Simulation summary

crystal	symmetry	system	theory	calculated band gap [eV]
(110)-oriented L21 ScPd2Al surface	-	8.9 Å slab	PBEsol	0.00
CsZnBr3	C2/m	-	HSE12s	5.18